Simulation summary

* Co3PtRh (11-20) in R3m, 5.2 Å thick film: r²SCAN mean NN distance 2.392 Å, film thickness t from the outermost nuclear positions 4.128 Å, closest atom–atom distance 2.271 Å
* CsF6HgNa (11-20) in P312, 11.8 Å thick film: GGA-PBEsol mean NN distance 2.131 Å, film thickness t from the outermost nuclear positions 11.21 Å, closest atom–atom distance 1.938 Å
* Ba3CaMg (001) in Cmcm, 9.3 Å thick film: r²SCAN mean NN distance 3.814 Å, film thickness t from the outermost nuclear positions 6.953 Å, closest atom–atom distance 3.569 Å
* Sr4Bi2O in I4mm, (100) surface, 12.4 Å film: r²SCAN mean NN distance 2.825 Å, film thickness t from the outermost nuclear positions 10.66 Å, closest atom–atom distance 2.454 Å